Computed values

| compound | symmetry | measured | theory | result |
|---|---|---|---|---|
| MoOCl3 | P4_2nm, No. 102 | MoOCl3 (monoclinic, P21/c): density = 3.151 g/cm³ (single crystal, X-ray density, X-ray diffraction) | DFT-PBE | density 2.51 g/cm³; energy above competing phases -18 meV/atom; cohesive energy 3.97 eV/atom |
| BeB2O4 | C2/c, No. 15 | - | r2SCAN+rVV10 | shear modulus 40 GPa; Young's modulus 98 GPa |